First-principles data

* tetragonal Hf<sub>2</sub>AuC in P4/nmm, #129: DFT (r2SCAN) ΔH<sub>f</sub> -0.78 eV atom⁻¹
* orthorhombic K<sub>2</sub>La(NO<sub>3</sub>)<sub>5</sub>·2H<sub>2</sub>O in Fdd2, #43: DFT (r2SCAN) ΔH<sub>f</sub> -1.08 eV atom⁻¹
* GaC2H6TeBr in P1: r2SCAN+rVV10 ΔH<sub>f</sub> -0.33 eV atom⁻¹
* hexagonal Ag<sub>2</sub>Cd<sub>3</sub>Al in P6<sub>3</sub>/mmc, #194: r2SCAN+rVV10 ΔH<sub>f</sub> -0.01 eV atom⁻¹
* orthorhombic Rb<sub>2</sub>GeCl<sub>4</sub> in Pnma, #62, without spin polarization: r2SCAN+rVV10 ΔH<sub>f</sub> -1.76 eV atom⁻¹
* trigonal Li<sub>2</sub>SrCdAs<sub>2</sub> in P-3m1, #164: r2SCAN+rVV10 ΔH<sub>f</sub> -0.87 eV atom⁻¹
* monoclinic NiCu<sub>16</sub>ZnGe<sub>6</sub> in Pm, #6: hybrid DFT (HSE06) ΔH<sub>f</sub> -0.05 eV atom⁻¹
* rhombohedral Tl<sub>3</sub>Lu<sub>3</sub>WO<sub>12</sub> in R3, #146: DFT (r2SCAN) ΔH<sub>f</sub> -2.35 eV atom⁻¹
* NaPO3NH3 in R-3: r2SCAN+rVV10 ΔH<sub>f</sub> -1.51 eV atom⁻¹
* rhombohedral KPa<sub>2</sub>ScP<sub>4</sub> in R-3m, #166: DFT (r2SCAN) ΔH<sub>f</sub> -1.28 eV atom⁻¹
* tetragonal RhIn<sub>2</sub>Ga in P4<sub>2</sub>/mnm, #136: r2SCAN+rVV10 ΔH<sub>f</sub> -0.39 eV atom⁻¹
* tetragonal LiAsTeO<sub>6</sub> in P4<sub>2</sub>nm, #102: DFT (r2SCAN) ΔH<sub>f</sub> -1.34 eV atom⁻¹